First-principles data

Hf2W in I4/mmm / DFT (r2SCAN) / formation energy per atom: 0.15 eV per atom
ZrPd₂Ag in #139 / EAM (force field) / Voigt–Reuss–Hill shear modulus: 30.51 GPa / Young's modulus E in the Hill approximation: 85.49 GPa / second-order elastic constant C11: 165.6 GPa / second-order elastic constant C12: 117.2 GPa / second-order elastic constant C13: 146.2 GPa / second-order elastic constant C33: 177.1 GPa